r2SCAN gives an O atom (bonded to 3 In and 1 Ga; 3.90 Å from the defect) at an O vacancy holding two H (charge 0; as two H on metals; the missing O was bonded to 2 In and 2 Zn; nearest metals Zn at 1.8 Å, In at 2.2 Å, In at 2.4 Å, Zn at 3.0 Å and Ga at 3.4 Å) in a-In–Ga–Zn–O with cation ratio In:Ga:Zn = 1:1:2 (remark: not checked against measurements; a learned potential made the glass; with the core hole its sign may differ) an initial-state oxygen 1s core-electron binding energy minus its mean value in the film without defects of 0.72 eV and an initial-state ΔBE(O 1s) vs. the same atom without the defect of 0.16 eV.
r2SCAN gives an O atom (bonded to 1 In, 1 Ga and 2 Zn; 3.35 Å from the defect) at interstitial H (charge -1; as H on metal; nearest metals Zn at 1.7 Å, Ga at 1.8 Å, Zn at 2.7 Å, Ga at 2.9 Å and Zn at 3.0 Å) in InGaZnO$_4$ (amorphous) (remark: not checked against measurements; a learned potential made the glass; usually not the lowest form at this charge; without the cell's charged background, about 0.2 eV higher per unit of positive charge; with the core hole its sign may differ) an initial-state oxygen 1s core-electron binding energy minus its mean value in the film without defects of 0.18 eV and an initial-state ΔBE(O 1s) vs. the same atom without the defect of -0.05 eV.
r2SCAN gives an O atom (bonded to 1 In and 4 Zn; 3.57 Å from the defect) at an O vacancy (charge 0; the missing O was bonded to 2 In and 2 Zn; nearest metals Zn at 1.6 Å, Zn at 1.8 Å, In at 1.9 Å, In at 2.8 Å and Zn at 2.9 Å) in a-In-Zn-O (cation ratio In:Zn = 1:3) (remark: not checked against measurements; a learned potential made the glass; with the core hole its sign may differ) an initial-state oxygen 1s core-electron binding energy minus its mean value in the film without defects of -0.12 eV and an initial-state ΔBE(O 1s) vs. the same atom without the defect of -0.07 eV.
r2SCAN predicts that an O atom (bonded to 3 In; 3.96 Å from the defect) at interstitial H (charge -1; as H on metal; nearest metals In at 2.0 Å, In at 2.0 Å, In at 2.6 Å, In at 2.8 Å and In at 3.4 Å) in In$_2$O$_3$ (amorphous) (remark: not checked against measurements; a learned potential made the glass; usually not the lowest form at this charge; without the cell's charged background, about 0.2 eV higher per unit of positive charge; with the core hole its sign may differ) has an initial-state oxygen 1s core-electron binding energy minus its mean value in the film without defects of -0.47 eV and an initial-state ΔBE(O 1s) vs. the same atom without the defect of 0.02 eV.
r2SCAN gives an O atom (bonded to 3 Ga; 3.28 Å from the defect) at an O vacancy holding one H (charge -1; as H on metal; the missing O was bonded to 3 Ga; nearest metals Ga at 1.9 Å, Ga at 1.9 Å, Ga at 2.3 Å, Zn at 3.2 Å and Ga at 3.3 Å) in a-Ga-Zn-O (cation ratio Ga:Zn = 2:1) (remark: not checked against measurements; a learned potential made the glass; metals trap two of the electrons, and in HSE06 such forms are almost never as stable as charge +1; without the cell's charged background, about 0.2 eV higher per unit of positive charge; with the core hole its sign may differ) an initial-state oxygen 1s core-electron binding energy minus its mean value in the film without defects of 0.08 eV and an initial-state ΔBE(O 1s) vs. the same atom without the defect of 0.31 eV.
r2SCAN gives an O atom (bonded to 2 In and 1 Ga; 3.29 Å from the defect) at an O vacancy holding two H (charge +2; as one H on metal and a hydroxyl; the missing O was bonded to 2 In and 1 Ga; nearest metals Ga at 1.9 Å, In at 2.3 Å, In at 2.3 Å, Ga at 3.6 Å and In at 3.7 Å) in a-In-Ga-O (cation ratio In:Ga = 1:1) (remark: not checked against measurements; a learned potential made the glass; without the cell's charged background, about 0.2 eV higher per unit of positive charge; with the core hole its sign may differ) an initial-state oxygen 1s core-electron binding energy minus its mean value in the film without defects of 0.12 eV and an initial-state ΔBE(O 1s) vs. the same atom without the defect of 0.01 eV.
r2SCAN predicts that an O atom (bonded to 1 In and 2 Zn; to 1 In and 3 Zn without the defect; 2.70 Å from the defect) at interstitial H (charge -1; as a hydroxyl; nearest metals Zn at 2.5 Å, Zn at 2.5 Å, Zn at 2.6 Å, Zn at 2.6 Å and In at 2.7 Å) in a-In-Zn-O (cation ratio In:Zn = 1:2) (remark: not checked against measurements; a learned potential made the glass; it may ionize in a larger cell; metals trap two of the electrons, and in HSE06 such forms are almost never as stable as charge +1; without the cell's charged background, about 0.2 eV higher per unit of positive charge; with the core hole its sign may differ) has an initial-state oxygen 1s core-electron binding energy minus its mean value in the film without defects of -0.37 eV and an initial-state ΔBE(O 1s) vs. the same atom without the defect of -0.52 eV.
r2SCAN gives an O atom (bonded to 1 In and 2 Ga; to 1 In and 3 Ga without the defect; 2.12 Å from the defect) at an O vacancy (charge 0; the missing O was bonded to 2 In and 1 Ga; nearest metals In at 1.7 Å, In at 2.3 Å, Ga at 2.4 Å, Ga at 3.1 Å and Zn at 3.5 Å) in a-In–Ga–Zn–O with cation ratio In:Ga:Zn = 3:1:2 (remark: not checked against measurements; a learned potential made the glass; it may ionize in a larger cell; with the core hole its sign may differ) an initial-state oxygen 1s core-electron binding energy minus its mean value in the film without defects of -0.04 eV and an initial-state ΔBE(O 1s) vs. the same atom without the defect of 0.30 eV.